formula; case; theory; remark; result
reaction Mo(CH3NCH2)(N(CH3)2)3* → Mo(N(CH3)2)3* + CH3NCH2* on Mo(111); -; rev-vdW-DF2; this method missed its lab check; E_a from the adsorbed reactant 0.05 eV
reaction C2* → 2 C* on Al/Sc-terminated Al3Sc(111) precovered with 13.8 Al per nm²; slab area 1.16 × 10⁻¹⁴ cm² per cell; r2SCAN+rVV10//rev-vdW-DF2; the same calculation in rev-vdW-DF2 missed its lab check on clean surfaces' barriers; "E_a from the adsorbed reactant 0.31 eV; reverse barrier referenced to the products adsorbed separately 1.53 eV; transition-state energy relative to that on the clean surface, both referenced to the gas phase -0.59 eV"